crystal; symmetry; case; method; E(ε) − E(0) [meV atom⁻¹]; shearing stress [GPa]
ScInAl2N4; #10; [001]–[010] shear strain: +3.6%; PET-OMAD-S (machine-learned potential); 6.549; 5.868